Calculated properties

DFT (PBEsol) predicts that the band of the torsion of SiH bonded to Si (mixed with the bend of H bonded to two Si; one mode per cell) at the reacting site after the step SiH2CH3* → SiH* + CH4(g) (at two bonded surface atoms (Si-SiH2CH3 and Si-H)) on otherwise H-covered Si(110) (1.3 nm² cell) (remark: the product may have lower forms) has a harmonic wavenumber of 476 cm-1.